DFT results

diamond (C), nitrogen at a substitutional site; r2SCAN meta-GGA; QTAIM charge of the N atom with the defect in the +1 charge state -0.89 e; QTAIM charge of the N atom with the defect in the 0 charge state -1.00 e; QTAIM charge of the N atom with the defect in the -1 charge state -1.10 e
Si, nitrogen interstitial; r2SCAN meta-GGA (remark: may be far off, from a poor partition); QTAIM charge of the N atom with the defect in the +1 charge state -2.43 e; QTAIM charge of the N atom with the defect in the 0 charge state -2.44 e; QTAIM charge of the N atom with the defect in the -1 charge state -2.16 e
4H-SiC [P63mc], interstitial N; r2SCAN meta-GGA (remark: this charge state isn't settled); QTAIM charge of the N atom with the defect in the +1 charge state -1.97 e
C-type O3Y2, nitrogen interstitial; r2SCAN meta-GGA; QTAIM charge of the N atom with the defect in the +3 charge state 0.41 e; QTAIM charge of the N atom with the defect in the +2 charge state 0.08 e; QTAIM charge of the N atom with the defect in the 0 charge state -0.73 e; QTAIM charge of the N atom with the defect in the -1 charge state -1.14 e
anatase TiO2 [I41/amd], interstitial N; r2SCAN meta-GGA (remark: this charge state isn't settled); QTAIM charge of the N atom with the defect in the +5 charge state 0.92 e; QTAIM charge of the N atom with the defect in the +3 charge state 0.58 e; QTAIM charge of the N atom with the defect in the +2 charge state 0.27 e; QTAIM charge of the N atom with the defect in the -1 charge state -0.70 e